{"compound": "amorphous InGaZnO₄ quenched at 3 K/ps", "system": "Ga atom (bonded to 4 O; 3.31 Å from the defect) at an O vacancy (charge 0; the missing O was bonded to 2 In and 1 Ga; nearest metals Ga at 1.6 Å, In at 1.8 Å, In at 2.4 Å, Ga at 3.3 Å and Zn at 3.4 Å)", "method": "DFT (r2SCAN)", "remark": "such values missed their lab check; a learned potential made the glass", "⁷¹Ga NMR quadrupolar coupling parameter C_Q [MHz]": -17.6, "electric field gradient asymmetry parameter": 0.61}